Simulation summary

crystal; space group; case; method; density of states within about 0.4 eV of the Fermi energy [states/eV per atom]
Mo1 V3; Fm-3m, #225; Nb dopant on a Mo site, 1 in every 8 substituted; PBEsol; 1.395
Ga3 Rh4 Sc1; R-3m, #166; Pd dopant on a Rh site (8-fold site), 1 in every 16 substituted; LDA; 0.390